Simulation summary

[DFT (r2SCAN)] Sr27O26Te (Fm-3m): shear modulus = 54 GPa, Young's modulus = 134 GPa
[DFT (r2SCAN)] YPt5Si (P4/mmm): shear modulus = 76 GPa, Young's modulus = 204 GPa
[r²SCAN+U] Sr3Ca2V3O13 (P-1): shear modulus = 37 GPa, Young's modulus = 95 GPa
[DFT (r2SCAN)] cubic dizirconium carbide (Fd-3m), spin-restricted: shear modulus = 72.3 GPa, Young's modulus = 184 GPa
[DFT (PBEsol)] BaZrP2 (R-3m): shear modulus = 45 GPa, Young's modulus = 112 GPa
[DFT (r2SCAN)] Ra3SiO5 (I4/mcm): shear modulus = 33 GPa, Young's modulus = 87 GPa
[DFT (r2SCAN)] Na2MgSn (P6_3/mmc): shear modulus = 21 GPa, Young's modulus = 50 GPa
[DFT (r2SCAN)] LaNiSb (P63/mmc): shear modulus = 34 GPa, Young's modulus = 91 GPa
[r²SCAN+U+rVV10] Bi2CuO4 (P-1): shear modulus = 31 GPa, Young's modulus = 82 GPa
[DFT (r2SCAN)] CoGa5(BO3)6 (P-1): shear modulus = 123 GPa, Young's modulus = 311 GPa
[DFT (r2SCAN)] Ba2Ta5O9 (P4/mmm): shear modulus = 126 GPa, Young's modulus = 315 GPa
[DFT (r2SCAN)] Ac2Si2S7 (P-1): shear modulus = 21 GPa, Young's modulus = 55 GPa